BaSrSnO4 in Cmcm / PBEsol (remark: doubtful) / directionally averaged hole effective mass (harmonic mean): 1.393 mₑ
PbGa2Te4 in Cccm / r2SCAN (remark: without LO-TO splitting) / top zone-centre optical mode: 233 cm-1
MgTaIr2 in I4/mmm / PBEsol / density of states within about 0.2 eV of the Fermi energy: 0.245 states/eV per atom / mean carrier speed at the Fermi energy: 7.475 10⁵ m/s / shear modulus (VRH average): 117.7 GPa / E_VRH: 303.6 GPa / C11: 355.1 GPa / C12: 175.9 GPa
Ca3BN3 in P4/mmm / HSEsol / computed min. direct gap: 1.358 eV
As2OSe2 in C2/m / rVV10 / atomic volume: 21.9 A^3/atom
YGa2Cu3O6 in C2/m / r2SCAN / atomic volume: 12.3 A^3/atom
Hf2Sn3S4Se6 in P3m1 / HSE06+D3(BJ) / heat of formation: -0.97 eV per atom
potassium fluoroselenite (KSeO2F) in P21/m, under uniaxial strain of +1.6% in the [100] direction / evGW0@r2SCAN / computed band gap: 7.56 eV
ScGa5N6 in P3m1 / PBEsol / θD from the mean sound velocity: 549.1 K
BiAlF6 in R-3, at p = 16 GPa / HSE06 / minimum optical phonon frequency ω_min at the Γ point (imaginary modes negative): 88.35 cm-1
Al2NP in Pmn21, at p = 6 GPa / B3LYP / computed band gap: 1.60 eV
MoPt in P-6m2 / optB88-vdW / basal-plane resistivity scaling figure of merit (ρ0λ): 6.314 10⁻¹⁶ Ω m² / bulk resistivity × MFP, c direction: 6.393 10⁻¹⁶ Ω m²
Cd2Zn3Te5 in I-4m2, +2.4% shear strain between [100] and [001] / HSE06 / average nearest-neighbour interatomic distance: 2.699 Å / shortest Zn–neighbor distance in the first coordination shell: 2.665 Å / maximum distance from Zn to its first-shell neighbors: 2.691 Å
InAl3N2As2 in Cm / r2SCAN / density of states within about 0.2 eV of the Fermi energy: 0.089 states/eV per atom
B19 MoRh, under uniaxial strain of -1.2% in the [010] direction / PET-OMAD-S (machine-learned potential) / total energy per atom referenced to zero strain: 2.024 meV per atom / uniaxial stress (tension positive): -4.130 GPa
Ni6BSn2 in Fm-3m / r2SCAN+rVV10 / atomic volume: 11.8 A^3/atom
ordered SrS0.5Se0.5 in P4/mmm / PBEsol / minimum optical phonon frequency ω_min at the Γ point (imaginary modes negative): 73.93 cm-1 / average κL at 300 K: 8.084 W m⁻¹ K⁻¹ / lattice contribution to the thermal conductivity normal to the c axis at 300 K: 8.277 W m⁻¹ K⁻¹ / κph ∥ c at 300 K: 7.697 W m⁻¹ K⁻¹ / isotropic average of the lattice thermal conductivity tensor at 300 K in the absence of isotopic disorder: 8.248 W m⁻¹ K⁻¹
TiZrMo2Si2 in I4mm / r2SCAN / crystal density: 6.551 g cm⁻³ / average nearest-neighbour interatomic distance: 2.660 Å / length of lattice vector a: 3.727 Å / c: 14.13 Å / mean distance d_avg of the 8 nearest atoms from the Mo site: 2.649 Å
antimony selenobromide (SbSeBr) in P63mc / SCAN+rVV10 / atomic volume: 29.9 A^3/atom
ZrTiAg2Cu2In2 in P-4m2, lattice parameters set to ZrTiPd2Cu2In2 values / r2SCAN+SOC / density of states within about 0.2 eV of the Fermi energy: 0.420 states/eV per atom
Zr2CN4 in P-3m1 / SCAN+rVV10 / CBM effective mass: 0.74 mₑ
Nb3VAu4Al4 in C2/m / PBEsol / density of states within about 0.4 eV of the Fermi energy: 0.776 states/eV per atom / spin polarisation near the Fermi level: 7.87 % / Γ-point frequency of the computational cell's topmost phonon branch: 339.3 cm-1 / max. atomic spin moment ms: 1.653 μ_B / excess enthalpy over a mechanical mixture of P63/mmc NbAuAl and P63/mmc VAuAl: -0.133 meV per atom
LaY2C3O9F3 in Amm2 / r2SCAN-L / computed band gap: 4.65 eV
Cd2ZnS3 in Imm2 / PET-OMAD-S (machine-learned potential) / average κL at 300 K: 11.74 W m⁻¹ K⁻¹ / isotropic average of the lattice thermal conductivity tensor at 300 K in the absence of isotopic disorder: 12.37 W m⁻¹ K⁻¹